Computed values

mTASK predicts that zinc-blende CdS in F-43m (+3% uniaxial strain along [110], other dimensions held) has a theoretical band gap of 2.79 eV. Experiment gives unstrained CdS (sphalerite, F-43m) a band gap of 2.42 eV (298 K).